Computed values

Within HSE06, NiFe<sub>3</sub>Zr<sub>8</sub> (P422) is found to have a formation enthalpy of 0.15 eV/atom.
Within PBEsol, InGa2Al3As6 (P3m1) is found to have a formation enthalpy of -0.33 eV/atom.
AlInPSb (R3m) was studied in PBEsol, where its formation enthalpy equals -0.16 eV/atom.
CaMgRh2N2 (Fmmm) was studied in r²SCAN, where its formation enthalpy equals -0.47 eV/atom.
Sr2PN (Cm) was studied in r²SCAN, where its formation enthalpy equals -0.74 eV/atom.
InAgTe<sub>2</sub>O<sub>8</sub> (C2/m) was studied in r²SCAN, where its formation enthalpy equals -0.93 eV/atom.
Within HSE06, TaY<sub>3</sub>N<sub>4</sub> (Cmmm) (remark: doubtful: it includes the strain energy of another functional's geometry) is found to have a formation enthalpy of -1.63 eV/atom.
Sr<sub>3</sub>BaSiGe<sub>3</sub> (Pmm2) was studied in r²SCAN, where its formation enthalpy equals -0.67 eV/atom.
RuTa<sub>3</sub>N<sub>4</sub> (P-6m2) was studied in HSE06 (remark: doubtful: it includes the strain energy of another functional's geometry), where its formation enthalpy equals -0.62 eV/atom.
Nb<sub>3</sub>TaC<sub>2</sub>Se<sub>4</sub> (Cm) was studied in MACE-MPA-0 (machine-learned potential) (remark: doubtful: it includes the strain energy of another functional's geometry), where its formation enthalpy equals -0.78 eV/atom.
VW<sub>4</sub>NbC<sub>6</sub> (P-6m2) was studied in rMS-RPBEl (remark: doubtful: it includes the strain energy of another functional's geometry), where its formation enthalpy equals -0.13 eV/atom.
Within HSE06, AlInAsBi (Pmm2) is found to have a formation enthalpy of -0.21 eV/atom.